Calculated properties

α-cristobalite SiO2(101) with 4.9 single silanols per nm², reaction O-Co(C5H5)* + NH3 → O-Co(NH2)* + CpH (co-reactant's ligand exchange; following O-H* + CoCp2 → O-Co(C5H5)* + CpH; the grafted Co is bonded to one O and one OH of the surface), 1.63 nm² cell
functional: transition-state theory on r2SCAN+rVV10
remark: this method missed its lab check on barriers; a spin crossing wasn't calculated; the products lie above the transition state; the reference surface isn't in its lowest form
lg(k/s⁻¹), adsorbed state → TS, at 100 °C: -9.6
lg(k/s⁻¹), adsorbed state → TS, at 200 °C: -5.2
lg(k/s⁻¹), adsorbed state → TS, at 300 °C: -2.3
lg(k/s⁻¹), adsorbed state → TS, at 400 °C: -0.3

(0001) face of β-Si3N4 bearing 6.0 NH2 and 6.0 NH per 100 Å², reaction N-Zr(NH2)(NMe2)2* + NH3 → N-Zr(NH2)2(NMe2)* + HNMe2 (co-reactant's ligand exchange; following N-H* + Zr(NMe2)4 → N-Zr(NMe2)3* + HNMe2 and then N-Zr(NMe2)3* + NH3 → N-Zr(NH2)(NMe2)2* + HNMe2; the grafted Zr is bonded to one NH and one NH2 of the surface), 1.50 nm² supercell
functional: transition-state theory on RPBE//r2SCAN+rVV10
remark: r2SCAN+rVV10 missed its lab check on barriers
log10(k_f/s⁻¹) at 300 °C starting from the adsorbed pre-reaction complex: 7.3

hydroxylated hexagonal La2O3(0001) (10.0 OH nm⁻²), reaction O-H* + O-La(OH)2* → (O)2La(OH)* + H2O (condensation; following O-H* + LaCp3 → O-La(C5H5)2* + CpH and then O-La(C5H5)2* + H2O → O-La(C5H5)(OH)* + CpH and then O-La(C5H5)(OH)* + H2O → O-La(OH)2* + CpH; the grafted La is bonded to one O and two OH of the surface), 1.20 nm² surface cell
functional: transition-state theory on rev-vdW-DF2//r2SCAN+rVV10
remark: not checked against measurements; the products lie above the transition state
log10(k/s⁻¹) at 100 °C: 4.7
log10(k/s⁻¹) at 200 °C: 6.1
log10(k/s⁻¹) at 300 °C: 6.9
log10(k/s⁻¹) at 400 °C: 7.6

otherwise H-terminated Ge(111), reaction F* + H* → HF(g) (recombinative desorption) at two neighbouring top atoms (Ge-F and Ge-H), 1.25 nm² surface cell
functional: transition-state theory on r2SCAN+rVV10
remark: this method missed its lab check on barriers; the products lie above the transition state
log10(k/s⁻¹) at 300 °C: -2.9
log10(k/s⁻¹) at 400 °C: -0.5
log10(k/s⁻¹) at 500 °C: 1.3

TiN(100) clean surface, reaction WCl5 → WCl4* + Cl* (dissociative adsorption), 1.16 nm² surface cell
functional: transition-state theory on rev-vdW-DF2//r2SCAN+rVV10
remark: r2SCAN+rVV10 missed its lab check on barriers; its electronic state is in doubt
lg(k/s⁻¹), adsorbed state → TS, at 100 °C: 0.4
lg(k/s⁻¹), adsorbed state → TS, at 200 °C: 3.1
lg(k/s⁻¹), adsorbed state → TS, at 300 °C: 4.8
lg(k/s⁻¹), adsorbed state → TS, at 400 °C: 6.0

Ge(001)-2x1:H, reaction H* + H* → H2(g) (recombinative desorption) at neighbouring atoms of two dimers in one row (Ge-H and Sn-H), 2.56 nm² surface cell
functional: transition-state theory on rev-vdW-DF2//r2SCAN+rVV10
remark: r2SCAN+rVV10 missed its lab check on barriers
log10(k/s⁻¹) at 300 °C: 4.3
log10(k/s⁻¹) at 400 °C: 5.7
log10(k/s⁻¹) at 500 °C: 6.6

sphalerite-type ZnS(110) carrying one H2S per surface Zn atom, one in three dissociated to SH and H, reaction S-H* + InMe3 → S-InMe2* + CH4 (first ligand exchange), 1.22 nm² surface cell
functional: transition-state theory on ωB97M-V//r2SCAN+rVV10
remark: r2SCAN+rVV10 missed its lab check on barriers
lg(k/s⁻¹), adsorbed state → TS, at 100 °C: 7.4
lg(k/s⁻¹), adsorbed state → TS, at 200 °C: 8.5
lg(k/s⁻¹), adsorbed state → TS, at 300 °C: 9.3
lg(k/s⁻¹), adsorbed state → TS, at 400 °C: 9.8

bare (10-10) surface of wurtzite ZnO, ligand transfer O* + POCl3 → O-POCl2* + Cl*, which hands Cl to a top Zn atom (originally bonded to 3 O), 1.34 nm² surface cell
functional: transition-state theory on rev-vdW-DF2//r2SCAN+rVV10
remark: not checked against measurements
log10 of the rate coefficient in s⁻¹ for crossing the activation barrier from the adsorbed state, 150 °C: 9.6
log10 of the rate coefficient in s⁻¹ for crossing the activation barrier from the adsorbed state, 250 °C: 10.1
log10 of the rate coefficient in s⁻¹ for crossing the activation barrier from the adsorbed state, 350 °C: 10.4

amorphous Ta2O5 surface with an OH density of 4.7 nm⁻², reaction O-H* + O-HfCl3* → (O)2HfCl2* + HCl (later ligand exchange; following O-H* + HfCl4 → O-HfCl3* + HCl; the grafted Hf is bonded to two O and one OH of the surface), 1.27 nm² surface cell
functional: transition-state theory on ωB97M-V//r2SCAN+rVV10
remark: r2SCAN+rVV10 missed its lab check on barriers; may be largely strain; one patch of a glass that a learned potential made; the products lie above the transition state
log10(k/s⁻¹) at 100 °C: -0.2
log10(k/s⁻¹) at 200 °C: 2.6
log10(k/s⁻¹) at 300 °C: 4.5
log10(k/s⁻¹) at 400 °C: 5.8

Si(100)-(2×1), with one F on each dimer atom, etch step (*Si)SiF3 + Br(g) → *Si• + SiBrF3(g) (Br• breaking the last Si-Si back bond; once the site has reacted with 2 F2), 1.18 nm² cell
functional: transition-state theory on r2SCAN+rVV10
remark: this method missed its lab check on barriers; a barrierless path may exist; semilocal DFT tends to lower or remove radicals' barriers
log10 of the rate coefficient in s⁻¹ for crossing the activation barrier from the adsorbed state, 25 °C: 7.2
log10 of the rate coefficient in s⁻¹ for crossing the activation barrier from the adsorbed state, 250 °C: 9.3

hydroxylated (110) face of rutile SnO2 with 4.7 terminal OH and 4.7 bridging OH per nm², reaction O-H* + O-SnI3* → (O)2SnI2* + HI (later ligand exchange; following O-H* + SnI4 → O-SnI3* + HI; the grafted Sn is bonded to one O and one OH of the surface), 1.29 nm² surface cell
functional: transition-state theory on rev-vdW-DF2//r2SCAN+rVV10
remark: r2SCAN+rVV10 missed its lab check on barriers; a lower path may exist; sensitive to the slab's thickness; the products lie above the transition state; the saddle may be that of another motion
log10(k/s⁻¹) at 100 °C: 0.2
log10(k/s⁻¹) at 200 °C: 3.0
log10(k/s⁻¹) at 300 °C: 4.8
log10(k/s⁻¹) at 400 °C: 6.0

RuAl(110) with 1.0 F per nm² on the terrace, etch step *RuF2 + *F → RuF3(g) (the Ru is an adatom, and takes F from the terrace), 1.00 nm² surface cell
functional: transition-state theory on r2SCAN+rVV10
remark: not checked against measurements; a higher saddle may lie on the way; r2SCAN+rVV10's magnetism here may be an artefact; the products lie above the transition state
log10(k/s⁻¹) for barrier crossing at 25 °C: -3.4
log10(k/s⁻¹) for barrier crossing at 250 °C: 3.5
log10(k/s⁻¹) for barrier crossing at 600 °C: 7.2

bare 4H-SiC(11-20), etch step CF3I(g) → CF2 (near the surface, with no covalent bond to it) + F (on 1 Si) + I (on 1 C and 1 Si) (CF3I breaking its C-I bond), 1.07 nm² surface cell
functional: transition-state theory on HSE06-D3(BJ)//r2SCAN+rVV10
remark: not checked against measurements
log10 of the rate coefficient in s⁻¹ for crossing the activation barrier from the adsorbed state, 25 °C: 4.8
log10 of the rate coefficient in s⁻¹ for crossing the activation barrier from the adsorbed state, 250 °C: 8.0
log10 of the rate coefficient in s⁻¹ for crossing the activation barrier from the adsorbed state, 600 °C: 9.7

bare AlN(0001) with a (2×2) Al adatom reconstruction, reaction PH3(g) → PH2* + H* (dissociative adsorption; PH2 goes to the Al rest atom and H to the Al adatom) at an adatom and the nearest rest atom (bare Al and bare Al), 1.00 nm² supercell
functional: transition-state theory on HSE06-D3(BJ)//r2SCAN+rVV10
remark: r2SCAN+rVV10 missed its lab check on barriers; a lower path may exist; one fragment hasn't reached its own site
log10(k_f/s⁻¹) at 1100 °C starting from the adsorbed pre-reaction complex: 10.8
log10(k_f/s⁻¹) at 1350 °C starting from the adsorbed pre-reaction complex: 11.2
log10(k_f/s⁻¹) at 1600 °C starting from the adsorbed pre-reaction complex: 11.5

monoclinic HfO2(-111), bare, reaction ZnEt2 → ZnEt* + Et* (dissociative adsorption), 1.31 nm² supercell
functional: transition-state theory on HSE06-D3(BJ)//r2SCAN+rVV10
remark: r2SCAN+rVV10 missed its lab check on barriers; a higher saddle may lie on the way; a lower path may exist
log10(k_f/s⁻¹) at 100 °C starting from the adsorbed pre-reaction complex: 3.5
log10(k_f/s⁻¹) at 200 °C starting from the adsorbed pre-reaction complex: 5.4
log10(k_f/s⁻¹) at 300 °C starting from the adsorbed pre-reaction complex: 6.6
log10(k_f/s⁻¹) at 400 °C starting from the adsorbed pre-reaction complex: 7.5

hydroxylated bixbyite In2O3(111) with 3.4 bridging OH/nm², reaction OH* + NH3 → NH2* + H2O (surface group's replacement), 1.78 nm² surface cell
functional: transition-state theory on RPBE//r2SCAN+rVV10
remark: not checked against measurements; the barrier may be largely the molecule's release from another site
lg(k/s⁻¹), adsorbed state → TS, at 400 °C: 5.7

unpassivated Pt(111) surface, reaction Pt(MeCp)Me3 → C9H15Pt* + H* (dissociative adsorption), 1.07 nm² surface cell
functional: transition-state theory on r2SCAN+rVV10
remark: this method missed its lab check on barriers; a more strongly bound state lies off this path; its electronic state is in doubt
lg(k/s⁻¹), adsorbed state → TS, at 100 °C: 4.6
lg(k/s⁻¹), adsorbed state → TS, at 200 °C: 6.3
lg(k/s⁻¹), adsorbed state → TS, at 300 °C: 7.4
lg(k/s⁻¹), adsorbed state → TS, at 400 °C: 8.2

Si(001) 2×1 surface with the first layer replaced by Ge, without co-adsorbates, reaction SiHCl* → SiCl* + H* (decomposition of an adsorbed fragment; the group's H moves to a surface Ge atom that is bonded to its site) bridging neighbouring atoms of two dimers in one row (Ge and Ge), 2.36 nm² surface cell
functional: transition-state theory on HSE06-D3(BJ)//r2SCAN+rVV10
remark: r2SCAN+rVV10 missed its lab check on barriers; the reference surface relaxed to a lower form
log10(k/s⁻¹) at 400 °C: 6.0
log10(k/s⁻¹) at 600 °C: 7.7
log10(k/s⁻¹) at 800 °C: 8.8
log10(k/s⁻¹) at 1000 °C: 9.6

hydroxylated α-Al2O3(0001) with 15.3 bridging OH/nm², reaction O-AlMe(OiPr)* + H2O2 → O-Al(OMe)(OiPr)* + H2O (oxidant's insertion; following O-H* + AlMe2(OiPr) → O-AlMe(OiPr)* + CH4; the grafted Al is bonded to one O and one OH of the surface), 1.37 nm² surface cell
functional: transition-state theory on RPBE//r2SCAN+rVV10
remark: not checked against measurements
lg(k/s⁻¹), adsorbed state → TS, at 400 °C: 8.5

clean GaSb (110), reaction AsH2C(CH3)3(g) → AsHC(CH3)3* + H* (dissociative adsorption; AsHC(CH3)3 goes to the Ga atom and H to the Sb atom) at two bonded surface atoms (bare Ga and bare Sb), 1.58 nm² surface cell
functional: transition-state theory on HSE06-D3(BJ)//r2SCAN+rVV10
remark: r2SCAN+rVV10 missed its lab check on barriers
lg(k/s⁻¹), adsorbed state → TS, at 400 °C: 3.4
lg(k/s⁻¹), adsorbed state → TS, at 550 °C: 5.1
lg(k/s⁻¹), adsorbed state → TS, at 700 °C: 6.4

otherwise H-covered InN(0001), reaction CH3* + H* → CH2* + H2(g) (elimination from an adsorbed fragment; the group's H leaves with the other site's H) at two neighbouring top atoms (In-CH3 and In-H), H on three top atoms in four, 1.30 nm² cell
functional: transition-state theory on RPBE//r2SCAN+rVV10
remark: not checked against measurements
log10(k/s⁻¹) at 400 °C: -4.8
log10(k/s⁻¹) at 550 °C: -1.9
log10(k/s⁻¹) at 700 °C: 0.1

hydroxylated β-Ga2O3 substrate, (010) face, OH site density 5.8 nm^-2 (terminal) and 5.8 nm^-2 (bridging), reaction OH* + EtOH → OEt* + H2O (surface group's replacement), 1.37 nm² surface cell
functional: transition-state theory on HSE06-D3(BJ)//r2SCAN+rVV10
remark: not checked against measurements; the barrier may be largely the molecule's release from another site; the products lie above the transition state
lg(k/s⁻¹), adsorbed state → TS, at 300 °C: 7.8
lg(k/s⁻¹), adsorbed state → TS, at 400 °C: 8.5